DFT results

Pd2Ge3Si (Aem2); PET-OMat-S (machine-learned potential); volume per atom: 17 Å³/atom
cubic aluminum (Pa$\bar{3}$); SCAN+rVV10 (remark: doubtful); mean density of states in a window of roughly ±0.2 eV centred on E$_{F}$: 0.398 states/eV per atom
CsCaSbCl6 (P312), +0.5% biaxial strain in the (0001) plane; MGGAC; median energy of optical transitions: 8.866 eV
hexagonal intermetallic Cu$_{3}$Al (P6$_{3}$/mmc), under biaxial strain of -0.75% in the (10$\bar{1}$0) plane; DFT (PBEsol); volume per atom: 12 Å³/atom